formula & space group & functional & E_surf [J m⁻²] \\
\hline
B4Hf2TaZr(001) surface & Pm & r2SCAN & 2.1 \\